Calculations on orthorhombic Au1 K2 O2 Rb3 Te1 in Pmm2 with HSE06 yield a calculated band gap of 2.36 eV.
Calculations on cubic Co1 Mo1 Si1 in F-43m with PBEsol yield a calculated band gap of 0.00 eV.